Calculated properties

SiH$_3$CH$_3$(ads) → SiH$_2$CH$_3$(ads) + H(ads) on Si-terminated CoSi$_2$(111), CH$_3$-precovered at 5.4 nm⁻², 1.12 nm² surface supercell / harmonic transition-state theory on r2SCAN+rVV10//rev-vdW-DF2 (remark: the same calculation in rev-vdW-DF2 missed its lab check on clean surfaces' barriers; the surface itself rearranges; DFT didn't follow the whole path) / log₁₀ of the forward rate constant k$_f$ (s⁻¹) at 200 °C: 5.5 / log₁₀ of the forward rate constant k$_f$ (s⁻¹) at 300 °C: 6.6 / log₁₀ of the forward rate constant k$_f$ (s⁻¹) at 400 °C: 7.4 / lg(k$_{rev}$/s⁻¹) at 300 °C, site-normalised, unit coverages: -0.6 / log10 of the reactive sticking coefficient at 300 °C, neglecting site blocking by the layer: -5.9